DFT results

Calculations on trigonal AgAuBiInSn [No. 156] with HSE (remark: doubtful: it includes the strain energy of another functional's geometry) yield an enthalpy of mixing ΔH_mix from the P3m1 end members SnAu₂InBi and SnAg₂InBi of 73.59 meV per atom.